{"formula": "NbPd2", "sg": "Immm", "case": "averaged over orientations, single crystal with fully diffuse surfaces", "xc": "RPBE + a Boltzmann size-effect model", "remark": "not checked against measurements; its bulk resistivity comes from a calculation that missed its lab check", "thin-film resistivity at 295 K (5 nm thick) [μΩ cm]": 26.0, "thin-film resistivity at 295 K (10 nm thick) [μΩ cm]": 20.6, "thin-film resistivity at 295 K (20 nm thick) [μΩ cm]": 17.8, "thin-film resistivity at 295 K (50 nm thick) [μΩ cm]": 16.2}
{"formula": "TiAl₃ intermetallic", "sg": "I4/mmm", "case": "V_Al–Cl complex, lowest-energy Al site, Cl coordinated by 4 Ti and 8 Al, vacancy formation energy included, Cl from HCl releasing H₂, Al referenced to the pure element", "xc": "RPBE on rescaled r²SCAN geometries", "remark": "not checked against measurements", "solution energy (without zero-point energy) [eV]": 2.47, "solution energy (with zero-point energy from r2SCAN) [eV]": 2.46}
{"formula": "reaction HCl* + O* → OH* + Cl* on Mo/Si-terminated tetragonal MoSi2(110)", "xc": "rev-vdW-DF2", "remark": "this method missed its lab check; the saddle has no imaginary mode on a rigid slab", "activation barrier from the separately adsorbed reactants [eV]": 0.18}
{"formula": "P21/c HfO₂ with 3.12% of the cations replaced by Ca, charge-balanced by O vacancies at 1.56% site concentration", "case": "epitaxial constraint: polar phase (111), biaxial strain -2%, orientation of lowest energy for this phase, 1 SQS, Hf₃₁CaO₆₃", "xc": "r²SCAN+rVV10", "remark": "not checked against measurements; the monoclinic phase is strongly distorted", "energy relative to the polar Pca21 film [meV per formula unit]": 18.4}
{"formula": "CH₃C(CH₂)O* + O* → CH₃C(CH)O* + OH* on Ru(0001)", "xc": "RPBE//rev-vdW-DF2", "activation barrier from the separately adsorbed reactants [eV]": 1.11}
{"formula": "surface reaction CCHC(ads) → CHC(ads) + C(ads) on the Si/Ti-terminated (131) face of C54-TiSi₂ (lattice parameters a < b < c)", "xc": "rev-vdW-DF2", "remark": "this method missed its lab check; the barrier may be too low, as DFT didn't follow the whole path", "activation barrier from the adsorbed reactant [eV]": 1.49}
{"formula": "atomic H coadsorbed with 4.0 preadsorbed C atoms per nm² on Rh(111)", "case": "in-plane cell area 1.01 nm²", "xc": "RPBE//rev-vdW-DF2", "remark": "the same calculation in rev-vdW-DF2 missed its lab check on clean surfaces", "formation energy (against H2(g)) [eV]": -0.28, "change in adsorption energy from the clean surface (positive if weaker) [eV]": 0.10}
{"formula": "gas-phase dissociative ionization e⁻ + CF3C≡CF → C3F3 + F⁺ + 2 e⁻", "case": "parent molecule: tetrafluoropropyne", "xc": "CCSD(T)//ωB97X-D3(BJ)", "thermochemical threshold energy at 0 K [eV]": 22.34}
{"formula": "a-In–Ga–Zn–O with cation ratio In:Ga:Zn = 5:1:3", "case": "O atom (bonded to 2 In and 2 Zn; 2.58 Å from the defect) at an O vacancy (charge +2; the missing O was bonded to 2 In and 1 Zn; nearest metals Zn at 2.2 Å, In at 2.3 Å, In at 2.7 Å, Zn at 3.2 Å and In at 3.3 Å)", "xc": "LAK on r²SCAN geometries", "remark": "such values missed their lab check; a learned potential made the glass", "quadrupole coupling C_Q of ¹⁷O [MHz]": 3.51}
{"formula": "amorphous indium zinc oxide with an atomic In:Zn ratio of 1:3", "case": "O atom (neighbours Zn at 1.95 Å (which has 4 O), Zn at 1.98 Å (4 O), Zn at 2.02 Å (4 O), In at 2.27 Å (4 O); 2.96 Å from the defect) at an O vacancy (charge +1; the missing O was bonded to 2 In and 1 Zn; nearest metals Zn at 1.8 Å, In at 2.2 Å, In at 2.3 Å, Zn at 3.2 Å and Zn at 3.3 Å)", "xc": "HSE06 on r²SCAN geometries", "remark": "not checked against measurements; a learned potential made the glass; it may ionize in a larger cell; this form is never the stable one in HSE06", "isotropic ¹⁷O hyperfine coupling [MHz]": -67.2, "principal ¹⁷O hyperfine value (smallest in size) [MHz]": -55.1, "principal ¹⁷O hyperfine value (middle in size) [MHz]": -55.2, "principal ¹⁷O hyperfine value (largest in size) [MHz]": -91.5}
{"formula": "(0001) face of β-Si₃N₄ bearing 6.0 NH₂ and 6.0 NH per 100 Å²", "case": "reaction N-H* + SiH3(NMe2) → N-SiH3* + HNMe2 (first ligand exchange), in-plane supercell area of 1.50 nm²", "xc": "r²SCAN+rVV10", "H-N distance at the transition state (a bond that the reaction forms) [Å]": 1.23, "Si-N distance at the transition state (a bond that the reaction forms) [Å]": 2.03, "N-H distance at the transition state (a bond that the reaction breaks) [Å]": 1.35, "Si-N distance at the transition state (a bond that the reaction breaks) [Å]": 1.90, "lower bound on the transition state's imaginary frequency [cm-1]": 1189}
{"formula": "EtSH adsorbed on dried amorphous SiO2, with strained, exposed Si and 1.4 free OH per nm²", "case": "molecular adsorbate, areal density 0.69 nm⁻²", "xc": "RPBE-D3//r²SCAN+rVV10", "remark": "the same calculation in r2SCAN+rVV10 missed its lab check; one small patch, and a learned potential made the glass; the surface is metastable, as it has a lower form; at best metastable, as a reacted form is lower in r2SCAN+rVV10", "adsorption energy (negative if bound) [eV]": -0.93}
{"formula": "OSiO on Al/Sc-terminated Al₃Sc(111)", "xc": "rev-vdW-DF2", "net Bader charge on the adsorbate [e]": -2.37, "work function change on adsorption (one adsorbate per 1.16 nm²) [eV]": -0.03, "highest harmonic wavenumber of the adsorbate [cm-1]": 567}
{"formula": "reaction Ge(GeH₃)(OH)₂-GeH₃ + HF₂⁻ (Ge-Ge cleavage, aqueous, Ge cluster model)", "case": "plus 3 explicit H2O, etchant conc. 1 M, proceeding associatively", "xc": "PBE0-D3(BJ)/SMD//B3LYP-D4", "remark": "this method missed its lab check", "Gibbs energy of the reactant complex relative to the separated reactants (25 °C) [kJ/mol]": 14.8, "Gibbs energy of the first transition state relative to the separated reactants (Ge-F forms, 25 °C) [kJ/mol]": 53.1, "Gibbs energy of the intermediate relative to the separated reactants (adduct, 25 °C) [kJ/mol]": 48.9, "Gibbs energy of the second transition state relative to the separated reactants (Ge-Ge breaks and H transfer, 25 °C) [kJ/mol]": 135.2, "Gibbs energy of the product complex relative to the separated reactants (25 °C) [kJ/mol]": 11.0}
{"formula": "h-BN", "sg": "P63/mmc", "case": "La on B's site", "xc": "r²SCAN+rVV10", "distance from the La atom to its nearest neighbour, N (charge +1) [Å]": 2.23, "displacement of the La atom from the lattice site (charge +1) [Å]": 1.24, "distance from the La atom to its nearest neighbour, N (charge 0) [Å]": 2.21, "displacement of the La atom from the lattice site (charge 0) [Å]": 1.07, "distance from the La atom to its nearest neighbour, N (charge -1) [Å]": 2.25, "displacement of the La atom from the lattice site (charge -1) [Å]": 1.18}
{"formula": "gas-phase EI fragmentation IrOF₂ + e⁻ → [IrF₂]⁺ + O + 2e⁻", "xc": "B2GP-PLYP-D3(BJ)//ωB97X-D3(BJ)", "remark": "not checked against measurements", "thermochemical threshold energy at 0 K [eV]": 14.98}
{"formula": "InCl₂ + I⁺ + 2e⁻ channel in the electron ionization of gas-phase InCl₂I", "xc": "CCSD(T)//ωB97X-D3(BJ)", "remark": "not checked against measurements", "thermochemical threshold energy at 0 K [eV]": 12.86}
{"formula": "substitutional Ti on the Mo site with an adjacent H adatom in freestanding single-layer 2H-MoTe₂", "xc": "HSE06", "remark": "the same atoms are lower as another defect; a lower bound, as the guest's own compounds aren't counted; not checked against measurements", "formation energy when neutral (Mo-rich, with Ti from hcp Ti and H from H2 gas) [eV]": -0.03, "formation energy when neutral (Te-rich, with Ti from hcp Ti and H from H2 gas) [eV]": -1.03}
{"formula": "clean Ge(100)-p(2×2) with buckled dimers", "case": "F atom (bonded to Ge of the surface; F-surface Ge 1.77 Å) of reacted XeF2 (split into Xe (with no bond to the surface) and 2 × F (on Ge)), θ = 0.78 nm⁻²", "xc": "PBEsol ΔSCF on r²SCAN+rVV10 geometries", "remark": "not checked against measurements; other products may be lower", "core-level F 1s binding-energy shift (relative to F bonded to Xe in gaseous XeF2) [eV]": -2.97}
{"formula": "aqueous conversion of [Ce(NH3)(OH)(H2O)6]²⁺ (square antiprismatic, doublet) to [Ce(NH3)(OH)(H2O)4]²⁺ (octahedral, doublet)", "case": "balanced with H2O(l)", "xc": "ωB97M-V/SMD//B3LYP-D4 with 12 explicit outer waters and a learned potential's vibrations", "remark": "not checked against measurements; unsure by about 10 kJ/mol", "standard Gibbs energy change at 25 °C [kJ/mol]": 30.0}
{"formula": "Cl atom transfer from adsorbed Al(CH₃)₂ClI to the Al-terminated θ-CuAl₂(001) surface, leaving Al(CH₃)₂I*", "xc": "harmonic transition-state theory on optB88-vdW//rev-vdW-DF2", "remark": "the same calculation in rev-vdW-DF2 missed its lab check on barriers; a lower path, on which other bonds change too, may exist", "log10 of the forward rate constant in s⁻¹ (200 °C)": 5.6, "log10 of the forward rate constant in s⁻¹ (300 °C)": 6.7, "log10 of the forward rate constant in s⁻¹ (400 °C)": 7.6, "log10 of the backward rate constant in s⁻¹ (300 °C, per site at unit coverages)": 6.3}
{"formula": "a Ge dangling bond (backed by two Ge and one O) near the interface of GeO2 on Ge(001)", "case": "0.9 Å into the Ge from interface 1, total charge 0, reaction: Ge-H + H2O → Ge-OH + H2", "xc": "RPBE", "remark": "one path at one site in one model; an end point may not be fully relaxed; the path dips below its start; the products have a lower arrangement; not checked against measurements", "reaction energy (final less initial state) [eV]": 0.24}
{"formula": "o-phase Hf₀.₅Zr₀.₅O₂ with W(001) top and bottom electrodes and 6.0 added O per nm²", "case": "O atom (bonded to 2 Hf at 2.02 to 2.17 Å and 1 W at 2.07 Å; 2.5 Å from the defect's centre; 1.9 Å into the orthorhombic Hf0.5Zr0.5O2 from the electrode's outer plane that the polarization points away from) at interstitial O (in the electrode's outer plane that the polarization points away from) in a stack", "xc": "r²SCAN ΔSCF", "remark": "atoms' shifts narrowly missed their lab check; one small model of the interface; the stack has a lower, rebuilt form; the shift's zero is unsure by a few tenths of an eV", "core-level O 1s binding-energy shift (relative to the mean line 3 to 5.5 Å from the metal in the orthorhombic Hf0.5Zr0.5O2 without the defect) [eV]": -0.75}
{"formula": "CH₃ on (111)-oriented iridium with a preadsorbed MeCp density of 1.9 × 10¹⁴ cm⁻²", "case": "in-plane cell area 1.61 nm²", "xc": "rev-vdW-DF2", "net Bader charge on the adsorbate [e]": -0.16, "work function change on adsorption [eV]": -0.06, "highest harmonic wavenumber of the adsorbate [cm-1]": 3004}
{"formula": "Ga(NMe2)3 adsorbed on bare bixbyite In2O3(111)", "case": "molecular adsorbate, areal density 0.56 nm⁻²", "xc": "r²SCAN+rVV10", "remark": "the gap nearly closes, so it's sensitive to the cell and method", "shortest bond from adsorbate N to surface In [Å]": 2.29, "shortest bond from adsorbate Ga to surface O [Å]": 1.89, "largest change in Ga-N bond length on adsorption [Å]": 0.164, "largest change in C-N bond length on adsorption [Å]": 0.033}
{"formula": "alpha-AlF3", "sg": "R-3c", "case": "C on F's site, with the pure elements as reservoirs", "xc": "HSE06", "remark": "not checked against measurements", "formation energy with Fermi level at valence band top (charge -1) [eV]": 17.95, "formation energy with Fermi level at valence band top (charge -2) [eV]": 27.18, "formation energy with Fermi level at valence band top (charge -3) [eV]": 37.29}
{"formula": "V_O in a stack of (010) m-HfO₂ between Pt(111) electrodes", "case": "within the monoclinic HfO₂ layer, d = 9.7 Å from the electrode's outermost plane, interface 1, 3 Hf neighbours, 9.4×10¹³ cm^-2", "xc": "HSE06", "remark": "one site in one model; includes a wider rearrangement of the stack; a lone defect's would differ; includes a false magnetism of the electrode; far spins add noise; not checked against measurements", "formation energy at the electrode's Fermi level (against O2 molecules) [eV]": 5.43, "scavenging energy to move this site's O into the electrode (negative if favourable) (between the electrode's inner atoms) [eV]": 6.60, "energy to move this site's O to the nearer interface (negative if favourable) [eV]": 3.23}
{"formula": "Mo((CH3)3CN)2(N(CH3)2)2 adsorbed on Mo(110) precovered with 14.3 Si per nm²", "case": "in-plane cell area 1.75 nm²", "xc": "rev-vdW-DF2", "remark": "an adsorbed state may be short-lived", "shortest bond from adsorbate Mo to surface Si [Å]": 2.81, "shortest bond from adsorbate N to surface Si [Å]": 1.92, "C-C bond length within the adsorbate [Å]": 1.54, "longest Mo-N bond length within the adsorbate [Å]": 2.32, "longest C-N bond length within the adsorbate [Å]": 1.49}
{"formula": "bixbyite Y₂O₃", "case": "interstitial palladium atom", "xc": "r²SCAN", "remark": "the spin is unsure; a lower state may be missing", "unpaired electrons (charge +4)": 0.0, "unpaired electrons (charge +3)": 1, "unpaired electrons (charge +1)": 1, "unpaired electrons (charge 0)": 0.0, "unpaired electrons (charge -2)": 0.0, "unpaired electrons (charge -3)": 1}
{"formula": "Nb-doped β-Ga₂O₃ (C2/m, 2.5% of Ga sites substituted, 9.5×10²⁰ cm⁻³)", "case": "uncharged dopants in a regular array, each next to 6 oxygen atoms, r2SCAN lattice as before doping, mirror-only site symmetry, SOC ignored", "xc": "r²SCAN", "remark": "not checked against measurements; dopant states pin the Fermi level, so the carrier count is an estimate", "magnetic moment per dopant [μB]": 1.23, "magnetic moment on Nb [μB]": 0.95, "magnetic moment on Nb's neighbors [μB]": 0.00}
{"formula": "the reaction 2 Al(CH3CH(CH2)CH3)3(g) + Ni(Me-amd)2(g) → Ni(s) + 2 Al(CH3CH(CH2)CH3)2(Me-amd)(g) + 2 CH3C(CH2)CH3(g) + H2(g)", "case": "Me-amd: N,N'-dimethylacetamidinate", "xc": "rev-vdW-DF2", "remark": "this method missed its lab check, putting depositions too far uphill", "electronic reaction energy [eV]": -2.57, "reaction free energy with each gas at 1 bar (200 °C) [eV]": -4.10, "reaction free energy with each gas at 1 bar (300 °C) [eV]": -4.37, "reaction free energy with each gas at 1 bar (400 °C) [eV]": -4.65}
{"formula": "aqueous conversion of C6H7O7⁻ (singlet, protonated at alcohol O and carboxyl O ×2) to C6H7O7⁻ (singlet, closed by a hydrogen bond from an acidic OH to another of its oxygens, protonated at alcohol O and carboxyl O ×2)", "case": "ligand, in any protonation state: citrate", "xc": "LC-ωPBE-D3(BJ)/SMD//B3LYP-D4 with no outer waters", "remark": "not checked against measurements", "standard Gibbs energy change at 25 °C [kJ/mol]": -22.3}